Calculations on BaPd2Ge2 (Cmcm) with DFT-r2SCAN yield a shear modulus of 23.8 GPa, a Young's modulus of 62.6 GPa, a Poisson ratio of 0.31, a mass density of 7.07 g/cm3, a modulus of hydrostatic compression of 52.1 GPa and a universal anisotropy index A^U of 4.6. With DFT-r2SCAN, we obtain for La2Pd4InAl (P-3m1) a shear modulus of 31.1 GPa, a Young's modulus of 83.5 GPa, a Poisson ratio of 0.34, a mass density of 8.16 g/cm3, a modulus of hydrostatic compression of 85.9 GPa and a universal anisotropy index A^U of 0.17. Calculations on Na3Co(NO2)6 (R-3) with r2SCAN+U yield a shear modulus of 16.6 GPa, a Young's modulus of 42.8 GPa, a Poisson ratio of 0.29, a mass density of 2.59 g/cm3, a modulus of hydrostatic compression of 34.1 GPa and a universal anisotropy index A^U of 0.93. Calculations on Mg2 Pt1 Sn1 (Cmc21) with DFT-r2SCAN yield a shear modulus of 30.7 GPa, a Young's modulus of 82.0 GPa, a Poisson ratio of 0.34, a mass density of 7.52 g/cm3, a modulus of hydrostatic compression of 83.2 GPa and a universal anisotropy index A^U of 0.67. With DFT-r2SCAN, we obtain for Ba2 Gd2 O13 Si4 (C2/c) a shear modulus of 50.0 GPa, a Young's modulus of 126 GPa, a Poisson ratio of 0.26, a mass density of 5.25 g/cm3, a modulus of hydrostatic compression of 87.8 GPa and a universal anisotropy index A^U of 0.37. Calculations on C24H20N4O4 (P-1) with r2SCAN+rVV10 yield a shear modulus of 6.6 GPa, a Young's modulus of 17.5 GPa, a Poisson ratio of 0.33, a mass density of 1.49 g/cm3, a modulus of hydrostatic compression of 13.9 GPa and a universal anisotropy index A^U of 5.1. With DFT-r2SCAN, we obtain for Fe4 Hf1 Zr1 (F-43m) a shear modulus of 90.7 GPa, a Young's modulus of 225 GPa, a Poisson ratio of 0.24, a mass density of 9.29 g/cm3, a modulus of hydrostatic compression of 144 GPa and a universal anisotropy index A^U of 0.11. Calculations on Sc2S3 (P-1) with DFT-r2SCAN yield a shear modulus of 41.5 GPa, a Young's modulus of 102 GPa, a Poisson ratio of 0.23, a mass density of 2.88 g/cm3, a modulus of hydrostatic compression of 63.7 GPa and a universal anisotropy index A^U of 0.05. As measured, Sc2S3 (orthorhombic, Fddd) has a density of 2.91 g/cm³ (298 K). With DFT-r2SCAN, we obtain for Eu1 P12 Ru4 (Im-3) a shear modulus of 105 GPa, a Young's modulus of 262 GPa, a Poisson ratio of 0.24, a mass density of 5.87 g/cm3, a modulus of hydrostatic compression of 170 GPa and a universal anisotropy index A^U of 0.03. With DFT-r2SCAN, we obtain for Ba1 Cu1 Mg4 (Pmma) a shear modulus of 16.7 GPa, a Young's modulus of 42.2 GPa, a Poisson ratio of 0.26, a mass density of 3.13 g/cm3, a modulus of hydrostatic compression of 28.8 GPa and a universal anisotropy index A^U of 1.2. Calculations on Co4 Ti5 Zr1 (P4/mmm) with DFT-r2SCAN yield a shear modulus of 74.7 GPa, a Young's modulus of 190 GPa, a Poisson ratio of 0.27, a mass density of 6.43 g/cm3, a modulus of hydrostatic compression of 139 GPa and a universal anisotropy index A^U of 0.13. Calculations on SrMg2Zn4 (I4/mmm) with DFT-r2SCAN yield a shear modulus of 21.3 GPa, a Young's modulus of 55.9 GPa, a Poisson ratio of 0.31, a mass density of 4.75 g/cm3, a modulus of hydrostatic compression of 49.0 GPa and a universal anisotropy index A^U of 5.8.